Within ωB97X-D3(BJ), gaseous Ru(acac)(CO)2 (name: (acetylacetonato)dicarbonylruthenium) is found to have a q_Hirshfeld(Ru) of 0.37 e, a net Hirshfeld charge on the acetylacetonato ligand of -0.25 e, a Hirshfeld charge on each CO ligand of -0.06 e, an unpaired spin population on ruthenium from Hirshfeld analysis of 1.00, a Hirshfeld spin population on the acetylacetonato ligand of 0.02 and a ρ_spin per CO ligand (Hirshfeld) of -0.01. gaseous RuBr2(CO)3⁻ (doublet, anion of: dibromotricarbonylruthenium) was studied in ωB97X-D3(BJ), where its q_Hirshfeld(Ru) equals 0.21 e, its Hirshfeld atomic charge of each Br equals -0.42 e, its lowest sum of C and O Hirshfeld charges within one carbonyl ligand equals -0.14 e, its max. signed Hirshfeld charge on one CO ligand equals -0.10 e, its unpaired spin population on ruthenium from Hirshfeld analysis equals 0.63 and its Hirshfeld ρ_s per Br atom equals 0.05. Within ωB97X-D3(BJ), gaseous Ru(CO)4 (name: tetracarbonylruthenium) is found to have a q_Hirshfeld(Ru) of 0.16 e, a lowest sum of C and O Hirshfeld charges within one carbonyl ligand of -0.08 e and a max. signed Hirshfeld charge on one CO ligand of 0.00 e. gaseous RuO(OH)⁻ (singlet, anion of: hydroxooxoruthenium) was studied in ωB97X-D3(BJ) (remark: a ground state's spin is unsure), where its q_Hirshfeld(Ru) equals -0.20 e, its Hirshfeld partial charge on the terminal oxygen bound to the central ruthenium equals -0.47 e and its q_Hirshfeld(OH) equals -0.34 e. Within ωB97X-D3(BJ), gaseous Ru(EtCp)Me(CO)⁻ (doublet, anion of: carbonyl(ethylcyclopentadienyl)(methyl)ruthenium) is found to have a q_Hirshfeld(Ru) of 0.21 e, a stockholder (Hirshfeld) charge on the ethylcyclopentadienyl ligand of -0.51 e, a Hirshfeld (stockholder) charge of the coordinated methyl group of -0.35 e, a net Hirshfeld charge on coordinated CO of -0.36 e, an unpaired spin population on ruthenium from Hirshfeld analysis of 0.79 and a Hirshfeld spin population on the ethylcyclopentadienyl ligand of 0.11.